First-principles data

According to r2SCAN+SOC, PtCuSrGe₂ (space group I4̄m2) has an enthalpy of formation of -0.59 eV atom⁻¹.